First-principles data

| formula | symmetry | theory | r2SCAN-BTE κ$_l$ ∥ a at room temperature [W/(m K)] | lattice thermal conductivity along the b axis at room temperature (BTE, r2SCAN) [W/(m K)] | lattice thermal conductivity along the c axis at room temperature (BTE, r2SCAN) [W/(m K)] | thermal-conductivity-weighted median phonon mean free path at room temperature from r2SCAN BTE calculations [nm] | isotope-pure κ$_{ph}$ at room temperature, averaged over directions (BTE, r2SCAN) [W/(m K)] | four-phonon contribution to the total scattering rate of heat-carrying phonons at room temperature (BTE, r2SCAN) [%] |
|---|---|---|---|---|---|---|---|---|
| chalcopyrite MgSnAs$_2$ | I$\bar{4}$2d | r2SCAN | 13.71 | 13.71 | 14.47 | 293.0 | 14.25 | 10.0 |